DFT results

With PBE0-D3(BJ)//ωB97X-D3(BJ), we obtain for the gas-phase dissociative ionization e⁻ + AlH3(NHMe2) → AlH2(NHMe2)⁺ + H + 2 e⁻ (remark: not checked against measurements) an E_th (thermochemical, 0 K) of 8.93 eV.
With rev-vdW-DF2, we obtain for CCHCHCHCH(C)O(a) → CHCHCHC(a) + CCHO(a) on the ruthenium (10-11) surface (remark: not checked against measurements) a reaction energy for separately adsorbed reactants and products of -0.98 eV.
Calculations on an O atom (neighbours Ga at 1.86 Å (which has 3 O), Zn at 1.94 Å (4 O), Zn at 1.95 Å (4 O); 3.47 Å from the defect) at an O vacancy holding one H (charge 0; as H on metal; the missing O was bonded to 1 Ga and 2 Zn; nearest metals Zn at 1.4 Å, Zn at 2.0 Å, Ga at 2.6 Å, Ga at 3.2 Å and Zn at 3.5 Å) in a-Ga-Zn-O (cation ratio Ga:Zn = 1:2) with HSE06 on r2SCAN geometries (remark: not checked against measurements; a learned potential made the glass; this form is never the stable one in HSE06) yield an A_iso(¹⁷O) of -47.4 MHz, a ¹⁷O HFC tensor principal value of least magnitude of -31.7 MHz, an oxygen-17 principal hyperfine parameter A of intermediate magnitude of -32.2 MHz and an oxygen-17 principal hyperfine parameter A of largest magnitude of -78.2 MHz.
Calculations on the point defect Ta_i in m-HfO2 (spin-polarized, total moment 1 μB at charge state +4 and 0 μB at charge state +3) with DD-r2SCAN (remark: the spin is unsure; an unsure charge correction) yield a configuration coordinate displacement ΔQ for the +4/+3 transition of 1.83 amu^½ Å and a largest atomic displacement between the +4 and +3 charge states of 0.09 Å.
Calculations on a surface O atom (bonded to 2 Al, and to Al of the adsorbate; accepting an H bond from O; level with the adsorbate-free surface's top heavy atom) beside the adsorbed product of the step O-AlMe2* + O3 → O-AlMe(OOOMe)* (earlier: AlMe3 monomer binds at O-H and loses Me as CH4) on hydroxylated (0001) surface of α-Al2O3 with a bridging OH density of 15.3 nm⁻² (at a coverage of 0.73/nm²) with r2SCAN+rVV10 (remark: the product may have lower forms) yield a shortest O-Al bond distance of 1.79 Å, a d_max(O–Al) of 1.91 Å, a bond length between surface O and adsorbate Al of 1.77 Å and a H···A distance as acceptor A in O–H···A of 2.16 Å.
With CCSD(T)//ωB97X-D3(BJ), we obtain for the gas-phase dissociation SiH2(OMe2) → SiH2 + Me2O (remark: not checked against measurements) a bond dissociation energy at 0 K of 0.83 eV.
Calculations on the gas-phase dissociative ionization e⁻ + SnMe3Br → SnMe2Br + CH3⁺ + 2 e⁻ with PBE0-D3(BJ)//ωB97X-D3(BJ) (remark: not checked against measurements) yield an E_th (thermochemical, 0 K) of 12.82 eV.
With rev-vdW-DF2, we obtain for Mo(110) with adsorbed CH2C(O)CHCHCH a nearest-neighbour C_ads–Mo_surf distance of 2.17 Å, a nearest-neighbour H_ads–Mo_surf distance of 2.04 Å, a nearest-neighbour O_ads–Mo_surf distance of 2.12 Å, a d_C–H of the adsorbed species of 1.15 Å, a longest carbon-carbon bond length in the adsorbate of 1.46 Å and a d_C–O of the adsorbed species of 1.37 Å.
With r2SCAN, we obtain for a Ga atom (bonded to 4 O; 3.56 Å from the defect) at an O vacancy holding one H (charge -1; as H on metal; the missing O was bonded to 3 In and 1 Ga; nearest metals Ga at 1.7 Å, In at 1.8 Å, In at 2.5 Å, Ga at 3.6 Å and Ga at 3.7 Å) in a-In-Ga-O (cation ratio In:Ga = 1:1) (remark: such values missed their lab check; a learned potential made the glass; metals trap two of the electrons, and in HSE06 such forms are almost never as stable as charge +1) a ⁷¹Ga QCC (C_Q) of 10.4 MHz and an electric field gradient asymmetry parameter of 0.75.
Calculations on rock-salt GaN doped with 16.7 at.% Sc (cation basis) (fully relaxed Ga40Sc8N48 supercell, one special quasi-random structure) with r2SCAN+rVV10 (remark: this method missed its lab check) yield a relative energy with respect to the wurtzite phase of 593.4 meV per formula unit.
With r2SCAN, we obtain for an In atom (with a share of the trapped electrons; neighbours O at 2.17, 2.18, 2.32, 2.37 and 2.44 Å; nearest metal Zn at 2.65 Å; 1.87 Å from the defect) at an O vacancy (charge 0; the missing O was bonded to 2 In, 1 Ga and 1 Zn; nearest metals Zn at 1.5 Å, In at 1.9 Å, Ga at 2.1 Å, In at 3.0 Å and Ga at 3.6 Å) in amorphous InGaZnO4 (cooled at 3 K/ps) (remark: such values missed their lab check, which had only other elements; a learned potential made the glass; includes a lasting rearrangement of the glass) a ¹¹⁵In nuclear quadrupole coupling constant (C_Q) of -235 MHz and an electric field gradient asymmetry parameter of 0.66.
With CCSD(T)//ωB97X-D3(BJ), we obtain for the gas-phase dissociative ionization e⁻ + InF3 → InF2 + F⁺ + 2 e⁻ (remark: not checked against measurements) an E_th (thermochemical, 0 K) of 21.76 eV.
Calculations on the point defect Zn_i in zinc-blende Si0.5Ge0.5 [F-43m] (chemically ordered alloy, total spin moment of 1 μ_B in the +1 charge state and 0 μ_B in the 0 charge state) with r2SCAN (remark: such energies were too low in their lab check) yield a vertical emission energy for radiative electron capture at charge state +1 of 0.50 eV, a vertical defect-to-conduction-band transition energy, initial charge 0 of 0.54 eV, a photon energy of vertical emission on hole capture at charge 0, if radiative of 0.23 eV and a vertical photoionisation energy for hole release from charge state +1 of 0.27 eV.
Calculations on the reaction O-H* + Hf(MeCp)2Me(OMe) → O-Hf(MeCp)2(OMe)* + CH4 (Hf(MeCp)2Me(OMe) = methoxo(methyl)bis(methylcyclopentadienyl)hafnium) on amorphous TiO2 with 4.1×10¹⁴ OH/cm² (supercell area of 1.46 nm²) with optB88-vdW//r2SCAN+rVV10 (remark: not checked against measurements; one patch of a glass that a learned potential made) yield a reaction energy to the adsorbed products, relative to the separated reactants of -3.36 eV, a ΔE_rxn (separated reactants → separated products) of -2.99 eV and a by-product desorption energy of 0.38 eV.
With DD-RSH-CAM, we obtain for interstitial B in wurtzite CdSe [P63mc] a r_min(B–Se), charge state q = +3 of 1.97 Å, a r_min(B–Se), charge state q = +1 of 2.09 Å and a r_min(B–Se), charge state q = 0 of 1.87 Å.
Calculations on the reaction Al(EtCp)* → Al* + (EtCp)* on Al/Ni-terminated NiAl(110) with optB88-vdW//rev-vdW-DF2 (remark: the same calculation in rev-vdW-DF2 missed its lab check) yield an intrinsic activation energy of the surface step, from the adsorbed reactant of 1.75 eV and a TS energy vs. gas-phase reactant of -0.77 eV.
Calculations on the reaction H2(g) + Cl* → H* + HCl(g) (exchange with a surface group; the two bonds swap partners) at a surface C atom on 4H-SiC(000-1) with H on all other sites (next to an H-covered C atom, in-plane cell area 0.98 nm²) with rev-vdW-DF2//r2SCAN+rVV10 (remark: not checked against measurements) yield a precursor-state adsorption energy before reaction (negative = bound) of -0.06 eV, a ΔE_rxn from the separated reactants to the separated products of -0.57 eV, an E_rxn with the gaseous product still adsorbed, relative to the separated reactants of -0.71 eV and a product desorption energy of 0.14 eV.
Calculations on the reaction O-[C4H12NSi]* + MoO2Br2 → O-MoOBr2(O[C4H12NSi])* at a full inhibitor layer of bis(dimethylamino)dimethylsilane (bound by SiMe2(NMe2)2 + H* → SiC4H12N* + C2H7N; 2.1 per nm²) on amorphous SiO2 with 4.1×10¹⁴ OH/cm² (1.45 nm² slab cell, gas phase at 10 Pa) with transition-state theory on r2SCAN+rVV10 (remark: not checked against measurements; one patch of a glass that a learned potential made; the slab has a lower form; with estimated vibrations) yield a log10 of the first-order pre-exponential factor for reaction of the adsorbed species in s⁻¹ at 400 °C of 13.2 and a common logarithm of the forward reaction rate coefficient (per second, from the adsorbed state) at 400 °C of 0.6.
Calculations on the reaction iPr-amd* + HI* → HiPr-amd* + I* on Cu(111) (HiPr-amd: N,N'-diisopropylacetamidine, iPr-amd: N,N'-diisopropylacetamidinate) with optB88-vdW//rev-vdW-DF2 (remark: the same calculation in rev-vdW-DF2 missed its lab check; probably too high; no saddle, as the path falls straight to the products; the top lies below the separated reactants or products) yield a barrier along the proposed path, relative to the separately adsorbed reactants of -0.05 eV.
With rev-vdW-DF2, we obtain for dissociation of adsorbed SiClF into SiCl* and F* on Si-terminated NbSi2(10-12) (remark: not checked against measurements) a reaction energy for separately adsorbed reactants and products of -0.39 eV.
Calculations on an In atom (bonded to 5 O; 3.06 Å from the defect) at interstitial H (charge -1; as a hydroxyl; nearest metals Ga at 2.5 Å, In at 2.6 Å, In at 2.9 Å, Ga at 3.0 Å and In at 3.1 Å) in a-In-Ga-O (cation ratio In:Ga = 3:1) with LAK on r2SCAN geometries (remark: such values missed their lab check, which had only other elements; a learned potential made the glass; metals trap two of the electrons, and in HSE06 such forms are almost never as stable as charge +1; the sign means little, as η is near 1) yield a ¹¹⁵In nuclear quadrupole coupling constant (C_Q) of 165 MHz.
Calculations on the (153) surface of TiN [Fm-3m] (unreconstructed, vicinal to N-ended (111), second lowest-energy edge termination in PBEsol at midway chemical potentials, whose least coordinated atom is N with 2 neighbours, stoichiometric) with r2SCAN+rVV10 on rescaled PBEsol geometries (remark: not checked against measurements) yield an E_vac − E_F of 5.99 eV. Experiment gives TiN (Fm-3m) a work function of 4.6 eV.
Calculations on outward O diffusion at Al-terminated θ-CuAl2(001) (1.4 O atoms/nm², from the lowest-energy site at a depth of 2.15–5 Å to the lowest-energy site within 2.15 Å below the surface) with RPBE on rescaled rev-vdW-DF2 geometries (remark: not checked against measurements) yield an overall activation energy (no ZPE) of 1.13 eV.
With RPBE//r2SCAN+rVV10, we obtain for Cl-adsorbed Ni(111) (θ = 1.6 Cl/nm², initially adsorbate-free surface) (cell area 0.62 nm²) (remark: r2SCAN+rVV10 missed its lab check on level shifts) a work function of 4.90 eV and a ΔWF vs. unmodified surface of -0.02 eV.